First-principles data

crystal, symmetry, case, theory, mean atomic volume [Å^3/atom]
Ru4Rh, I4/m, -, optPBE-vdW, 14.0
SnSSe, P63mc, +3% isotropic strain within the (0001) plane, rev-vdW-DF2, 25.6
KScRu2O6, P4/mmm, -, GGA-PBEsol, 11.3
Ag2CuIn2, I4/mmm, -, HISS, 19.2